First-principles data

With rVV10, we obtain for P substituting for S (site 2 of 3) in In6TeS3Se2 (P3m1) (1 in 9) a substitution energy E_sub of 1.61 eV.

With r²SCAN, we obtain for a germanium atom occupying a silicon lattice site (Ge_Si) in trigonal Sc6PdSi2 (P31m, no. 157) (site fraction 1/6) (remark: doubtful: the cells may differ in a second way, such as a distortion that only some of them made, so their differences needn't come from the stated change) a substitution energy E_sub of -0.40 eV.

Calculations on Li substituting for Mg (next to 1 Bi, 1 In and 10 Mg) in Mg14InBi (P-6m2) (1 in 42) with r²SCAN yield a substitution energy E_sub of -0.37 eV.

Calculations on a phosphorus atom occupying a sulfur lattice site (P_S) (site 2 of 3) in monoclinic Sc6SeS5 (C2/m, no. 12) (site fraction 1/20) with BEEF-vdW (remark: doubtful: it includes the strain energy of another functional's geometry) yield a substitution energy E_sub of 0.50 eV.